First-principles data

PBE0-D3(BJ)/SMD//B3LYP-D4 predicts that Zr–N bond scission by HCl(aq) in the Zr(OH)$_3$-NH$_2$ cluster model of an oxidized Zr nitride surface (3 additional explicit water molecules, 1 M preassociated etchant, incoming ligand binds to the metal first) (remark: this method missed its lab check; includes the metal's uptake of water; the metal may hold too few waters) has a G$_{rel}$ of the reactant complex (RC) at 25 °C, with the infinitely separated reactants set to zero of -124.4 kJ mol⁻¹, a G(TS1) − G(separated reactants) for Zr–Cl formation at 25 °C of -85.4 kJ mol⁻¹, a ΔG of the intermediate vs. separated reactants (bond intact, new ligand other than H2O on the metal, 25 °C) of -122.9 kJ mol⁻¹, a Gibbs energy of the Zr–N cleavage transition state (TS2) at 25 °C measured from the reactants at infinite separation of -72.6 kJ mol⁻¹ and a G(product complex) − G(separated reactants) at 25 °C of -116.8 kJ mol⁻¹.

LAK ΔSCF on r²SCAN geometries predicts that a Ga atom (neighbours O at 1.86, 1.86, 2.10 and 2.12 Å; H at 1.61 Å; nearest metal Zn at 3.09 Å; 1.5 Å from the defect) at an O vacancy holding one H (charge +1; as H on metal; the missing O was bonded to 1 In and 2 Ga; nearest metals Ga at 1.5 Å, Ga at 2.0 Å, In at 2.5 Å, In at 3.2 Å and Ga at 3.6 Å) in amorphous InGaZnO4 (cooled at 3 K/ps) (remark: not checked against measurements; a learned potential made the glass; includes a lasting rearrangement of the glass; without the cell's charged background, about 0.2 eV higher per unit of positive charge) has a XPS chemical shift ΔE$_b$ of the Ga 2p level relative to its mean in the defect-free film of 0.48 eV.